Simulation summary

Compound & Functional & Remark & Result \\
\hline
Rh(211) with adsorbed cyclo-CCH(O)CHCHCHCH$_2$ & rev-vdW-DF2 & - & Bader net charge Q$_{ads}$ -0.71 e; work function change upon adsorption at one adsorbate per 1.07 nm² -0.68 eV; harmonic ν$_{max}$ of the adsorbate 3013 cm⁻¹ \\
Mo((CH3)3CNH)(NH2) adsorbed on Mo/N-terminated β-Mo2N(001) & rev-vdW-DF2 & the program warned about an electronic state & Bader net charge Q$_{ads}$ -0.41 e; work function change upon adsorption at one adsorbate per 1.08 nm² -0.90 eV; harmonic ν$_{max}$ of the adsorbate 3411 cm⁻¹ \\